The reaction W-O + NH3 → W-NH2 + H-O of one molecule with one W-O bond in amorphous WO3 (at one 1.83 Å bond picked for a low product, with the attacked W bonded to 6 O, and the leaving O to 2 W at an angle of 112° to the bond, with the molecule beside it, before it reacts) was studied in r2SCAN+rVV10 (remark: a learned potential made the glass; other bonds change too; its cells are open ones, with large voids), where its distance from the attacked W to the leaving O equals 1.85 Å, its distance from the attacked W to the molecule's N equals 2.24 Å, its distance from the molecule's N to the transferred H equals 1.03 Å and its distance from the leaving O to the transferred H equals 3.48 Å.